First-principles data

crystal	system	functional	remark	result
hydroxylated m-HfO2(-111) (2.3 terminal OH/nm², 2.3 bridging OH/nm²)	reaction O-H* + HfCp(NMe2)3 → O-Hf(C5H5)(NMe2)2* + HNMe2 (HfCp(NMe2)3 = (cyclopentadienyl)tris(dimethylamido)hafnium), A = 1.31 nm², P = 10 Pa	transition-state theory on r²SCAN+rVV10	this method missed its lab check on sticking probabilities; a lower path may exist	log10 of the site-normalized net reaction rate in s⁻¹ at 150 °C, with competing channels neglected 4.1; log10 of the site-normalized net reaction rate in s⁻¹ at 250 °C, with competing channels neglected 4.1; log10 of the site-normalized net reaction rate in s⁻¹ at 350 °C, with competing channels neglected 4.0; log10 of the site-normalized net reaction rate in s⁻¹ at 450 °C, with competing channels neglected 3.9
β-Si3N4(0001) with 6.0 OH and 6.0 NH per nm²	reaction Mo(PhEt)2 → Mo(PhEt)* + PhEt (Mo(PhEt)2 = bis(ethylbenzene)molybdenum), 1.50 nm² cell, gas at 10 Pa	transition-state theory on ωB97M-V//r²SCAN+rVV10	r2SCAN+rVV10 missed its lab check on sticking probabilities; a higher saddle may lie on the way; a lower path may exist; an upper limit; the slab has a lower form; with estimated vibrations	Arrhenius Ea of the reaction from the adsorbed state at 250 °C 2.40 eV; lg(k/s⁻¹) for the reaction starting from the adsorbed state, 250 °C -10.3; log10 of the reaction probability at 250 °C -19.7
bare Cu(111) surface	reaction AlEt3 → C6H14Al* + H* (by C-H scission; AlEt3 = triethylaluminium) at a full inhibitor layer of aniline (bound by aniline → C6H6N* + ½ H2; 5.4 per nm²), A = 1.48 nm², P = 10 Pa	transition-state theory on optB88-vdW//r²SCAN+rVV10	not checked against measurements; from a constrained structure, not a true saddle; the final products' energy is unknown; with estimated vibrations	log10 of the site-normalized net reaction rate in s⁻¹ at 150 °C, with competing channels neglected -43.6; log10 of the site-normalized net reaction rate in s⁻¹ at 250 °C, with competing channels neglected -35.5; log10 of the site-normalized net reaction rate in s⁻¹ at 350 °C, with competing channels neglected -29.9
bare Ru(0001) surface	reaction C7H15F3NSi* → CH2* + C6H13F3NSi* at a full inhibitor layer of (dimethylamino)dimethyl(3,3,3-trifluoropropyl)silane (bound by SiMe2(C2H4CF3)(NMe2) → SiC7H15NF3* + ½ H2; 1.9 per nm²), in-plane cell area 1.57 nm²	transition-state theory on r²SCAN+rVV10	this method missed its lab check on layers' densities and losses; the products may lie far above their lowest places; with estimated vibrations	log10 of the reverse rate constant in s⁻¹ at 250 °C 7.4
clean (100) surface of TiN	reaction SiMe2(C2H4CF3)(NMe2) → C7H15F3NSi* + H* (by C-H scission, with the H going to the surface's N; SiMe2(C2H4CF3)(NMe2) = (dimethylamino)dimethyl(3,3,3-trifluoropropyl)silane), in-plane cell area 1.16 nm²	RPBE//r²SCAN+rVV10	not checked against measurements	energy change from isolated reactants to adsorbed products, surface annealed 2.22 eV
a-SiO2 slab with 4.1 surface OH per nm²	reaction C8H18O3P* + H2O → OctPO3H2 + OH* at a full inhibitor layer of octylphosphonic acid (bound by OctPO3H2 + OH* → PC8H18O3* + H2O; 4.1 per nm²), A = 1.45 nm², P = 10 Pa	transition-state theory on ωB97M-V//r²SCAN+rVV10	r2SCAN+rVV10 missed its lab check on layers' densities and losses; a higher saddle may lie on the way; no saddle was found; one patch of a glass that a learned potential made; the loss may only thin the layer; the reference surface relaxed to a lower form; the slab has a lower form	log10 of the site-normalized net reaction rate in s⁻¹ at 150 °C, with competing channels neglected -5.5; log10 of the site-normalized net reaction rate in s⁻¹ at 250 °C, with competing channels neglected -2.4; log10 of the site-normalized net reaction rate in s⁻¹ at 350 °C, with competing channels neglected -0.3; log10 of the site-normalized net reaction rate in s⁻¹ at 450 °C, with competing channels neglected 1.2
bare W(110) surface	H2 adsorbed on a full inhibitor layer of aniline (bound by aniline → C6H6N* + ½ H2; 2.7 per nm²), in-plane cell area 1.48 nm²	transition-state theory on rev-vdW-DF2//r²SCAN+rVV10	r2SCAN+rVV10 missed its lab check on layers' densities and losses	150 °C rate constant for desorption as the intact molecule, as log10(k/s⁻¹) 12.8; 250 °C rate constant for desorption as the intact molecule, as log10(k/s⁻¹) 12.8; 350 °C rate constant for desorption as the intact molecule, as log10(k/s⁻¹) 12.7; 450 °C rate constant for desorption as the intact molecule, as log10(k/s⁻¹) 12.7